1. Heusler HfNi2Al in Fm-3m, Zr substituting for Hf, 1 in 8: r2SCAN+SOC (remark: doubtful: it includes the strain energy of another functional's geometry) substitution energy 0.11 eV
2. hexagonal TiAl2 (10-10) in P6_3/mmc, d_slab = 8.8 Å: HSEsol theoretical band gap 0.00 eV
3. tetragonal Ti8Ta (110) in I4/mmm, d_slab = 18.4 Å: optPBE-vdW work function 4.31 eV
4. B2 NiAl in Pm-3m: PBEsol+DMFT largest lasting moment of a d shell in the paramagnet 0.040 μB, largest instantaneous moment of a d shell 0.931 μB